Computed values

formula	space group	case	measured	functional	remark	heat of formation [eV/atom]
Mg4YPt5	P4/mmm	-	-	HSE06	doubtful: it includes the strain energy of another functional's geometry	-1.0
Hf8SbAs3	Amm2, orthorhombic	-	-	PET-MAD-S 1.6 (machine-learned potential)	-	-0.7
Mo4W4VNb3Ta4	Amm2, orthorhombic	-	-	PET-MAD-S 1.6 (machine-learned potential)	-	-0.1
GaAl5N5P	R3, rhombohedral	-	-	PBEsol+D3	doubtful: it includes the strain energy of another functional's geometry	-1.2
Cd2OTe	I-42d, tetragonal	-	-	MACE-MPA-0 (machine-learned potential)	-	-0.7
BaSn2Te3	Pmc21	-	-	PET-MAD-S 1.6 (machine-learned potential)	-	-0.9
AuRh2Y4	R-3m, rhombohedral	-	-	PBEsol	-	-0.7
La2ScAlO6	R-3	-	-	r2SCAN	-	-3.8
AgBaSbSe3	P21/m, monoclinic	-	-	HSE06	doubtful: it includes the strain energy of another functional's geometry	-0.9
Ga2AuCuSc2	Pmc21, orthorhombic	-	-	TM	doubtful: it includes the strain energy of another functional's geometry	-0.6
indium sulfide	P21/m, monoclinic	-	In2S3 (I41/amd): formation enthalpy = -356 kJ/mol	HSE06	doubtful: it includes the strain energy of another functional's geometry	-0.6
Pd8Rh	I4/mmm, tetragonal	-	-	HSE06	-	0.0
CuNbO3	P-1	-	-	r²SCAN+D3(BJ)-ATM	-	-2.1
Nb5Te4	I4/m, tetragonal	-	-	LDA	doubtful: it includes the strain energy of another functional's geometry	-0.3
Zn4Cu4Li	I4/mmm, tetragonal	-	-	PBEsol	-	-0.1
Y2Si3Ge3	C2/m, monoclinic	-	-	PET-OMat-S (machine-learned potential)	-	-0.4
Sr2Pt2GaAl	Ibam	-	-	BEEF-vdW	doubtful: it includes the strain energy of another functional's geometry	-0.8
Ga6Te3SeS2	Cm	sheet, 1 layer	-	r²SCAN+rVV10+SOC	doubtful: it includes the strain energy of another functional's geometry	-0.5
Pd8Si2S	C2/m, monoclinic	-	-	PBEsol	-	-0.5
Co2CuAs2O8	P-1, triclinic	-	-	PBEsol	-	-1.0
Cu2Pd3	P4/mmm, tetragonal	-	-	SevenNet-0 (machine-learned potential)	-	-0.1
strontium orthogermanate	P21/c, monoclinic	-	-	TM	doubtful: it includes the strain energy of another functional's geometry	-2.6
WIrCo2	Cmcm	-	-	HSE06	doubtful: it includes the strain energy of another functional's geometry	0.0
ZnTiMg	P4/nmm, tetragonal	-	-	LDA	doubtful: it includes the strain energy of another functional's geometry	-0.1